gas-phase dissociative ionization e⁻ + GeMeBr → GeMe + Br⁺ + 2 e⁻ by CCSD(T)//ωB97X-D3(BJ) (remark: not checked against measurements) → thermochemical threshold energy at 0 K 15.20 eV
gas-phase dissociative electron attachment e⁻ + BMe2(NCO) → BMe(NCO)⁻ + CH3 by ωB97M-V//ωB97X-D3(BJ) (remark: not checked against measurements) → thermochemical threshold energy at 0 K 3.83 eV
gas-phase dissociative electron attachment e⁻ + SiMe(NC4H8) → SiMe + NC4H8⁻, ligand: pyrrolidino by r2SCAN-D4//ωB97X-D3(BJ) (remark: not checked against measurements) → thermochemical threshold energy at 0 K 3.29 eV
the gas-phase ion-pair formation e⁻ + Cu(acac)(OH2) → Cu(acac)⁻ + H2O⁺ + e⁻, acac: acetylacetonato by B2GP-PLYP-D3(BJ)//ωB97X-D3(BJ) (remark: not checked against measurements) → thermochemical threshold energy at 0 K 12.90 eV
Cl atom elimination from TiCl2(NH2)2 upon gas-phase electron capture to leave the TiCl(NH2)2⁻ anion by CCSD(T)//ωB97X-D3(BJ) (remark: not checked against measurements; some of this molecule's thresholds have a large triples correction; a ground state's spin is unsure) → thermochemical threshold energy at 0 K 3.88 eV
dissociation of an isolated CrOCl3 molecule into CrOCl2 and Cl⁻ upon capture of a free electron by ωB97M-V//ωB97X-D3(BJ) (remark: not checked against measurements; unsure, as CCSD(T) disagrees) → thermochemical threshold energy at 0 K -1.60 eV
gas-phase dissociative electron attachment e⁻ + Al(nBu)Cl2 → AlCl2⁻ + nBu by B2GP-PLYP-D3(BJ)//ωB97X-D3(BJ) (remark: not checked against measurements) → thermochemical threshold energy at 0 K 1.11 eV
e + HfCl3(OH) → Cl + HfCl2(OH)+ + 2e (dissociative ionization, gas phase) by r2SCAN-D4//ωB97X-D3(BJ) (remark: not checked against measurements) → thermochemical threshold energy at 0 K 12.64 eV
dissociation of an isolated Co(O)H molecule into CoH and O⁻ upon capture of a free electron by PBE0-D3(BJ)//ωB97X-D3(BJ) (remark: not checked against measurements) → thermochemical threshold energy at 0 K 2.50 eV
e + InCl(OH)2 → Cl + In(OH)2+ + 2e (dissociative ionization, gas phase) by CCSD(T)//ωB97X-D3(BJ) (remark: not checked against measurements) → thermochemical threshold energy at 0 K 11.49 eV
Si atom loss on electron ionization of gas-phase Si(NC4H8) (giving rearranged NC4H8⁺ + 2e⁻), ligand: pyrrolidino by B2GP-PLYP-D3(BJ)//ωB97X-D3(BJ) (remark: not checked against measurements) → thermochemical threshold energy at 0 K 9.08 eV
H⁺ fragment ion production via e⁻ + TaH5 → TaH4 + H⁺ + 2e⁻ in the gas phase by CCSD(T)//ωB97X-D3(BJ) (remark: not checked against measurements) → thermochemical threshold energy at 0 K 16.28 eV
the gas-phase dissociative ionization e⁻ + WCl4(OH) → WCl3(OH) + Cl⁺ + 2 e⁻ by PBE0-D3(BJ)//ωB97X-D3(BJ) (remark: not checked against measurements) → thermochemical threshold energy at 0 K 16.18 eV
gas-phase ion-pair dissociation e⁻ + TiF3(OH) → TiF2(OH)⁺ + F⁻ + e⁻ by ωB97M-V//ωB97X-D3(BJ) (remark: not checked against measurements) → thermochemical threshold energy at 0 K 10.97 eV
dissociation of an isolated GeOI molecule into GeO and I⁻ upon capture of a free electron by ωB97M-V//ωB97X-D3(BJ) (remark: not checked against measurements) → thermochemical threshold energy at 0 K -2.72 eV
the gas-phase dissociative electron attachment e⁻ + HOCO → CO2⁻ + H, parent molecule: hydroxyformyl radical by r2SCAN-D4//ωB97X-D3(BJ) (remark: not checked against measurements) → thermochemical threshold energy at 0 K 0.42 eV
dissociation of an isolated Se(SiH3)Cl molecule into Se(SiH3) and Cl⁻ upon capture of a free electron by CCSD(T)//ωB97X-D3(BJ) (remark: not checked against measurements) → thermochemical threshold energy at 0 K -1.02 eV
dissociative electron attachment to gas-phase Bi(OH) giving Bi⁻ + OH by PBE0-D3(BJ)//ωB97X-D3(BJ) (remark: not checked against measurements) → thermochemical threshold energy at 0 K 1.59 eV
gas-phase dissociative electron attachment e⁻ + B(iPr)Cl2 → BCl2⁻ + iPr by ωB97M-V//ωB97X-D3(BJ) (remark: not checked against measurements) → thermochemical threshold energy at 0 K 2.86 eV
gas-phase dissociative electron attachment e⁻ + ZnCl(StBu) → Zn(StBu)⁻ + Cl by r2SCAN-D4//ωB97X-D3(BJ) (remark: not checked against measurements) → thermochemical threshold energy at 0 K 2.92 eV
gas-phase ion-pair dissociation e⁻ + B2Br4 → BBr2BBr⁺ + Br⁻ + e⁻, parent molecule: diboron tetrabromide by B2GP-PLYP-D3(BJ)//ωB97X-D3(BJ) (remark: not checked against measurements) → thermochemical threshold energy at 0 K 8.05 eV
the gas-phase ion-pair formation e⁻ + PbF → Pb⁺ + F⁻ + e⁻ by PBE0-D3(BJ)//ωB97X-D3(BJ) (remark: not checked against measurements) → thermochemical threshold energy at 0 K 7.84 eV
e + PbBr2 → Br + PbBr+ + 2e (dissociative ionization, gas phase) by ωB97M-V//ωB97X-D3(BJ) (remark: not checked against measurements) → thermochemical threshold energy at 0 K 10.12 eV
dissociative ionization of gaseous Co(NH2) by electron impact yielding Co⁺ + NH2 + 2 e⁻ by CCSD(T)//ωB97X-D3(BJ) (remark: not checked against measurements) → thermochemical threshold energy at 0 K 10.36 eV